Task: estimate the PET-OMat-S (machine-learned potential) result for LaAg2Si2 in I4/mmm.
Answer: lowest optical-branch frequency at the BZ center (negative for an imaginary mode) 92.57 cm-1